Computed values

| Compound | Space group | Theory | Calculated E<sub>g</sub> [eV] |
|---|---|---|---|
| CdZnLi<sub>2</sub>As<sub>2</sub> | P-4m2 | WC | 0.0 |